Calculated properties

1. clean TiN(100) surface, reaction Ru(EtCp)2 → C14H17Ru* + H* (by C-H scission, on the surface's metal atoms; Ru(EtCp)2 = bis(ethylcyclopentadienyl)ruthenium) at a full inhibitor layer of hexanethiol (bound by HexSH → C6H13S* + ½ H2; 5.6 per nm²), cell footprint 1.78 nm², gas pressure set to 10 Pa: transition-state theory on rev-vdW-DF2//r2SCAN+rVV10 (remark: not checked against measurements; from a constrained structure, not a true saddle; its electronic state is in doubt; the final products' energy is unknown; with estimated vibrations) log10 of the site-normalized net reaction rate in s⁻¹ at 150 °C, with competing channels neglected -80.7, log10 of the site-normalized net reaction rate in s⁻¹ at 250 °C, with competing channels neglected -65.5, log10 of the site-normalized net reaction rate in s⁻¹ at 350 °C, with competing channels neglected -55.1